Computed values

[BLYP] Pt5Rh2Al7 in Cmmm, #65: DOS within ~0.4 eV of E_F = 0.396 states/eV per atom
[HSE06] IrAlO4 in Cmmm: DOS within ~0.4 eV of E_F = 0.286 states/eV per atom
[GAM] AuCu2GaS4 in Fmm2, #42: DOS within ~0.4 eV of E_F = 0.624 states/eV per atom
[WC] ordered Ba0.5Ca0.5Si2 in P6/mmm, #191: DOS within ~0.4 eV of E_F = 0.496 states/eV per atom
[PBEsol] Zr5BSn3 in P6_3/mcm, #193, +1% strain along the [1-100] axis, no transverse cell relaxation: DOS within ~0.4 eV of E_F = 0.592 states/eV per atom, energy difference ΔE with respect to the unstrained lattice = 1.318 meV/atom, σ_uniaxial (tensile > 0) = 2.336 GPa
[PBEsol] Pt4Ni3PdAu4Al4 in I4mm, #107: DOS within ~0.4 eV of E_F = 0.356 states/eV per atom
[r²SCAN] Nb8Sn3AuC4 in Imm2, #44: DOS within ~0.4 eV of E_F = 0.484 states/eV per atom
[PBEsol] Mg3Y3RhCuZn in P-62m, #189: DOS within ~0.4 eV of E_F = 0.735 states/eV per atom, E − E(P-6 ordering) = 1.852 meV/atom
[N12] Ag12In3Au in Fmm2, #42 (remark: doubtful: the average over energy may be far from the value at the Fermi level itself, and can even change the other way): DOS within ~0.4 eV of E_F = 0.289 states/eV per atom
[r²SCAN] Zr3Ni4Si3Ge in Imm2, #44: DOS within ~0.4 eV of E_F = 0.376 states/eV per atom
[r²SCAN] CuAg7 in I4/mmm, #139 (remark: doubtful): DOS within ~0.4 eV of E_F = 0.275 states/eV per atom
[HSE06] ordered Hf0.5Ti0.5Nb0.5Ta0.5C2 in P-1, #2, (100) biaxial strain, ε_∥ = -2.4%, ε_⊥ = 0: DOS within ~0.4 eV of E_F = 0.220 states/eV per atom, energy difference ΔE with respect to the unstrained lattice = 31.24 meV/atom, direction-averaged in-plane stress σ_ip (positive for tension) = -19.75 GPa
[PBEsol] La4GePTe2 in Cmmm, #65: DOS within ~0.4 eV of E_F = 0.401 states/eV per atom, E − E(P2/m ordering) = 85.27 meV/atom
[PBEsol] AgZnTe2 in Fdd2, #43: DOS within ~0.4 eV of E_F = 0.572 states/eV per atom
[MS-B86bl] Hf4Pt2In5 in P2/m, #10: DOS within ~0.4 eV of E_F = 0.475 states/eV per atom
[r2SCAN+SOC] Be8HfZr3 in Fmmm: DOS within ~0.4 eV of E_F = 0.595 states/eV per atom
[r²SCAN] LaPdPtGe2 in F222, I-4m2 order: DOS within ~0.4 eV of E_F = 0.577 states/eV per atom
[PBEsol] Ti8SiC3 in R-3m, #166: DOS within ~0.4 eV of E_F = 0.703 states/eV per atom
[SCAN+rVV10] Pd2Si3 in P-4c2: DOS within ~0.4 eV of E_F = 0.373 states/eV per atom
[r²SCAN] Li2MgNi3H9 in P-3m1, #164: DOS within ~0.4 eV of E_F = 0.133 states/eV per atom
[PBEsol] Sc6P2SbAs3 in Cm, #8: DOS within ~0.4 eV of E_F = 0.196 states/eV per atom
[HSE06] Hf2Zr7C6 in P1: DOS within ~0.4 eV of E_F = 0.383 states/eV per atom
[HSE03] Hf3Zr2MnGaSb2 in Amm2, #38, opposite spins on successive (001) layers: DOS within ~0.4 eV of E_F = 0.402 states/eV per atom, largest atomic spin magnetic moment = 4.462 μB, ΔE vs. FM start = -7.51 meV per Mn atom
[LAK] NbWS3Se in P3m1, #156: DOS within ~0.4 eV of E_F = 0.368 states/eV per atom
[PBEsol] Mn8CoNi3Al4 in P-43m, #215, uniaxially strained by -0.8% along [110] (remark: doubtful): DOS within ~0.4 eV of E_F = 0.851 states/eV per atom, spin polarization near the Fermi level = -0.43 %, largest atomic spin magnetic moment = 2.605 μB, energy difference ΔE with respect to the unstrained lattice = 0.135 meV/atom, σ_uniaxial (tensile > 0) = -0.370 GPa
[HSE06+D3(BJ)] NbPt3S3Se5 in P3m1, #156: DOS within ~0.4 eV of E_F = 0.208 states/eV per atom
[vdW-DF3-opt1] Ni2GeS4 in Fd-3m, +1.5% biaxial strain in the (001) plane: DOS within ~0.4 eV of E_F = 0.671 states/eV per atom, energy difference ΔE with respect to the unstrained lattice = 1.379 meV/atom, direction-averaged in-plane stress σ_ip (positive for tension) = 0.849 GPa
[HSE06] Ga4Al2N3AsP2 in R3, #146: DOS within ~0.4 eV of E_F = 0.047 states/eV per atom
[SCAN] WAs in Cmcm, #63, biaxially strained by +1.5% in the (001) plane: DOS within ~0.4 eV of E_F = 0.516 states/eV per atom
[HSE06] Ni2BiSbAs2 in P2_1, #4, at the lattice parameters of Pt2BiSbAs2: DOS within ~0.4 eV of E_F = 0.328 states/eV per atom
[LDA] CoPtNi6Si8 in Pm, #6, biaxially strained by -1% in the (001) plane: DOS within ~0.4 eV of E_F = 0.278 states/eV per atom
[MS-PBEl] ordered NbTiRuAl0.75Ga0.25 in P-43m, #215: DOS within ~0.4 eV of E_F = 0.693 states/eV per atom, spin polarization near the Fermi level = 75.44 %, largest atomic spin magnetic moment = 1.197 μB